DFT results

Calculations on a surface Ge atom (bonded to H and 3 Ge; 0.7 Å below the adsorbate-free surface's top heavy atom) beside intact adsorbed SiH3(NiPr2) on p(2×2) asymmetric-dimer reconstruction of clean Ge(100) (coverage 0.78 × 10¹⁴ cm⁻²) with PBEsol ΔSCF on r²SCAN+rVV10 geometries (remark: its lab check passed, but had no case like this; a 3p hole stands in for the 3d one) yield a binding energy Eb of the germanium 3d5/2 level with respect to the vacuum level of the surface without adsorbates (calibrated to one measured line) of 34.09 eV and a Ge 3d5/2 relative binding energy (substrate line set to zero) of 0.26 eV.